Simulation summary

According to HSE06 (relaxed in HSE06), an O vacancy holding two H in amorphous In-Ga-Zn oxide (In:Ga:Zn = 2:1:1) (mean over sites) (remark: a learned potential made the glass; not checked against measurements; a larger cell would probably lower r2SCAN's barrier at some sites) has a lowest single-step barrier for H2 formation from two metal-bound H atoms in charge state 0 of 1.41 eV.